Simulation summary

hybrid DFT (HSE06) gives the (001) surface of YWN3 (Cmcm) (12.0 Å film) a mean nearest-neighbour (NN) spacing of 1.917 Å, an extent of the slab's atomic coordinates along the surface normal of 11.43 Å and a minimum nearest-neighbour distance of 1.748 Å.
PET-OMat-S (machine-learned potential) predicts that Ge substituting for Ti in Ti3AlC (Pm-3m) (1 in 24) has a substitution energy of 2.90 eV.
r²SCAN-L predicts that KO6Ti3 (P21/m) has a calculated band gap of 0.00 eV.
DFT-PBEsol predicts that C6Ge5Si3 (Cm) (remark: doubtful: it relaxed to a cell whose proportions differ from the given one's by over 8%) has an electronic density of states near the Fermi level (within about 0.4 eV) of 0.115 states/eV per atom.
DFT (r2SCAN) gives a 2D form of Pt3S2Se3Te (Cm) (layer number N = 1) (remark: doubtful) an electron affinity (EA) of 4.19 eV.
SevenNet-0 (machine-learned potential) predicts that F6Na2Ti (P-31m) has an elastic tensor component C44 of 26.86 GPa, a highest Γ-point phonon frequency of the simulation cell of 572.3 1/cm, an isotropic Poisson ratio (VRH) of 0.280, a longitudinal wave velocity of the polycrystalline aggregate of 4.882 km/s, a transverse elastic wave velocity in the polycrystal of 2.700 km/s and a Debye temperature from elastic constants of 376.4 K.
DFT (LDA) predicts that a (010) slab of La5NiTe2 (Pbam) (film 6.3 angstroms in thickness) (remark: doubtful: it includes the strain energy of another functional's geometry) has a surface formation energy of 0.85 J/m².
HSE12 gives a (110)-cut slab of Fr2Se (thickness t ≈ 15 Å) a calculated direct band gap of 2.248 eV.